Simulation summary

When (1-ethyl-1,4-cyclohexadiene)(ethylbenzene)ruthenium adsorbed on α-cristobalite SiO2(101) with 4.9 Si-H per nm² (1.63 nm² cell, gas at 10 Pa) is calculated with transition-state theory on ωB97M-V//r²SCAN+rVV10 (remark: not checked against measurements), the common logarithm of the fraction of sites occupied by the intact molecule at equilibrium at 250 °C, disregarding reactions is -7.4. When tricarbonyl(trimethylenemethane)ruthenium adsorbed on a full inhibitor layer of aniline (bound by aniline → aniline*; 3.3 per nm²) on amorphous HfO₂ surface with 6.7 F atoms per nm² (A = 1.19 nm², P = 10 Pa) is calculated with transition-state theory on r²SCAN+rVV10 (remark: not checked against measurements; one patch of a glass that a learned potential made; the slab has a lower form; with estimated vibrations), the common logarithm of the fraction of sites occupied by the intact molecule at equilibrium at 250 °C, disregarding reactions is -8.6. When tricarbonyl(trimethylenemethane)ruthenium adsorbed on a full inhibitor layer of 1,2-ethanedithiol (bound by ethanedithiol → C2H5S2* + ½ H2; 3.4 per nm²) on clean TiN(100) (A = 1.78 nm², P = 10 Pa) is calculated with transition-state theory on optB88-vdW//r²SCAN+rVV10 (remark: not checked against measurements; its electronic state is in doubt; the reference layer relaxed to a lower form; with estimated vibrations), the common logarithm of the fraction of sites occupied by the intact molecule at equilibrium at 250 °C, disregarding reactions is -8.8. When tris(tert-butoxy)(hydroxy)silane adsorbed on a full inhibitor layer of aniline (bound by aniline → C6H6N* + ½ H2; 2.7 per nm²), less one molecule per cell, on bare W(110) surface (A = 1.48 nm², P = 10 Pa) is calculated with transition-state theory on rev-vdW-DF2//r²SCAN+rVV10 (remark: not checked against measurements; with estimated vibrations), the common logarithm of the fraction of sites occupied by the intact molecule at equilibrium at 250 °C, disregarding reactions is -3.7. When bis(cyclopentadienyl)cobalt adsorbed on a full inhibitor layer of acetic acid (bound by AcOH → C2H3O2* + ½ H2; 7.6 per nm²), less one molecule per cell, on bare Ru(0001) surface (A = 1.57 nm², P = 10 Pa) is calculated with transition-state theory on rev-vdW-DF2//r²SCAN+rVV10 (remark: not checked against measurements; with estimated vibrations), the common logarithm of the fraction of sites occupied by the intact molecule at equilibrium at 250 °C, disregarding reactions is -10.1. We ran transition-state theory on r²SCAN+rVV10 on (cyclopentadienyl)tris(dimethylamido)hafnium adsorbed on a full inhibitor layer of butanoic acid (bound by nPrCOOH → C4H7O2* + ½ H2; 6.1 per nm²), less one molecule per cell, on bare Cu(111) surface (A = 1.48 nm², P = 10 Pa) (remark: not checked against measurements; with estimated vibrations) and found that its common logarithm of the fraction of sites occupied by the intact molecule at equilibrium at 250 °C, disregarding reactions is -10.3.